Computed values

* Rh(CH₃CH(CH₂)CH₃)(PF₃)₂ surface species on the Al/Rh-terminated (110) facet of RhAl: rev-vdW-DF2 r_max(Rh–P), adsorbate-internal bonds 2.21 angstrom, r_max(F–P), adsorbate-internal bonds 1.60 angstrom